{"formula": "InAl5N6", "sg": "P3m1", "case": "Ge dopant on an In site, substituted fraction x = 1/4", "xc": "HSE06", "remark": "doubtful", "total spin magnetic moment of the cell [μB]": 0.000, "highest spin magnetic moment among all atomic sites [μB]": 0.000}
{"formula": "In2GaP3(100) slab", "sg": "I-4m2", "case": "film thickness 6.1 Å", "xc": "PBEsol+D3(BJ)", "ionization potential [eV]": 5.06}